Calculated properties

Calculations on R-3m NaScO2(0001) on Fd-3m Si(100), fit 2 with r²SCAN+rVV10 with HSE06 band edges yield a valence band offset (film relative to the substrate) of -0.459 eV and a conduction band offset (film relative to the substrate) of 4.21 eV.

With r²SCAN+rVV10 with HSE06 band edges, we obtain for Pmn21 Ag3PS4(010) on R-3m NaErS2(0001) (remark: 4f levels left out) a valence band offset (film relative to the substrate) of 0.366 eV and a conduction band offset (film relative to the substrate) of -0.476 eV.

With r²SCAN+rVV10 with HSE06 band edges, we obtain for P6$_3$/m Si$_3$N$_4$(0001)/F$\bar{4}$3m BeSe(111)A a valence band offset (film relative to the substrate) of 0.164 eV and a conduction band offset (film relative to the substrate) of 2.62 eV.

Calculations on Pa$\bar{3}$ SrN$_2$O$_6$(100)/Pnma CaTiO$_3$(010) with r²SCAN+rVV10 with HSE06 band edges yield a valence band offset (film relative to the substrate) of -1.21 eV and a conduction band offset (film relative to the substrate) of 0.649 eV.

Calculations on P-4m2 InGaSb2(112) [zincblende (110)] on P42/mnm ZnF2(100) with r²SCAN+rVV10 with HSE06 band edges yield a valence band offset (film relative to the substrate) of 5.06 eV and a conduction band offset (film relative to the substrate) of -0.985 eV.

With r²SCAN+rVV10 with HSE06 band edges, we obtain for P2/c InNbO$_4$(110)/Fm$\bar{3}$m NaBr(110) a valence band offset (film relative to the substrate) of -0.960 eV and a conduction band offset (film relative to the substrate) of -1.43 eV.

Calculations on R$\bar{3}$m B$_6$O(01$\bar{1}$2)/I$\bar{4}$ Cu$_2$ZnSnS$_4$(100) with r²SCAN+rVV10 with HSE06 band edges yield a valence band offset (film relative to the substrate) of -0.624 eV and a conduction band offset (film relative to the substrate) of 0.850 eV.

With r²SCAN+rVV10 with HSE06 band edges, we obtain for R$\bar{3}$c GaF$_3$(01$\bar{1}$2)/Pca2$_1$ ZrO$_2$(100) a valence band offset (film relative to the substrate) of -1.99 eV and a conduction band offset (film relative to the substrate) of 0.276 eV.